{"formula": "freestanding (100)-oriented antipolar Pbca Hf0.5Zr0.5O2 thin film with a thickness of 6 cation layers", "case": "indexed on a 10.0 × 5.2 × 5.1 Å cell, Hf and Zr in alternate planes, with 2 NH3 taken up on each face per 27 Å² cell", "xc": "r2SCAN+rVV10", "remark": "not checked against measurements; the lowest empty level may be a vacuum state; sensitive to the arrangement of H; the k-mesh can miss a band edge", "average electron affinity (EA) of the top and bottom surfaces [eV]": 0.45, "calculated VBM–CBM gap (counting any surface states) [eV]": 4.18}
{"formula": "t-HfO2 (112) slab in vacuum (P42/nmc, 8 cation layers)", "case": "indexed on a 3.6 × 3.6 × 5.2 Å cell, with 3 HCl taken up on each face per 36 Å² cell", "xc": "r2SCAN+rVV10", "remark": "not checked against measurements; it may have no barrier to the lower form; sensitive to the arrangement of H; only metastable; the k-mesh can miss a band edge", "EA (bulk band edge, higher-vacuum-level surface) [eV]": 3.82, "electron affinity (EA) based on the bulk conduction band edge, on the side where the vacuum level is lower [eV]": 3.66}
{"formula": "freestanding (110)-oriented rutile TiO2 (P42/mnm) film 6 cation layers thick", "case": "2×1 cell, bare, doped with 2 N for O and 1 O vacancy per 38 Å² cell, dopants in the outermost cation layer", "xc": "one-shot HSE06 on r2SCAN+rVV10 orbitals and geometries", "remark": "not checked against measurements; one-shot gaps come out too wide in this compound; the k-mesh can miss a band edge", "electron affinity E_ea of the film face nearer the dopant atoms [eV]": 3.57, "E_vac − E_CBM at the far surface [eV]": 4.38, "calculated VBM–CBM gap (counting any surface states) [eV]": 3.51}
{"formula": "(010)-oriented freestanding β-Ga2O3 (C2/m) film 9 cation layers thick", "case": "indexed on a 12.2 × 3.0 × 5.8 Å cell, bare", "xc": "r2SCAN+rVV10", "remark": "not checked against measurements; the k-mesh can miss a band edge", "bulk-referenced electron affinity (average of the two surfaces) [eV]": 5.47}